Simulation summary

formula; space group; functional; result
intermetallic NbAu3Ni; C2/c; PBEsol; volume 15.7 Å³/atom
NaCuHgSiS4; I-4; HSE06; calculated smallest direct gap 1.979 eV
Na2NiH4; I4/mmm; PBEsol; volume 9.6 Å³/atom
Mo4S6TeSe; Pm; r2SCAN+rVV10; calculated smallest direct gap 1.105 eV